Computed values

trigonal Tl3O2 (P-3m1, No. 164) by r2SCAN+rVV10 => E_form -0.60 eV per atom
monoclinic AgAuH2S2 (P2/c, No. 13) by r2SCAN+D4 => minimum optical phonon frequency at q = 0 19 cm^-1, wavenumber of the highest vibrational mode at the Brillouin zone center with TO–LO splitting 2556 cm^-1
tetragonal Li2BaBi2 (P4/nmm, No. 129) by r2SCAN+rVV10 => width of the transparency window above the lowest plasmon 0.00 eV, bandwidth of hyperbolic dispersion 1.16 eV, CIELAB chroma C*ab 22, L* value 54, a* 11, CIE 1976 colour parameter b* -19
tetragonal BaOsN (P4/mmm, No. 123) by r2SCAN+D3 => ħω_p,max − ħω_p,min 5.58 eV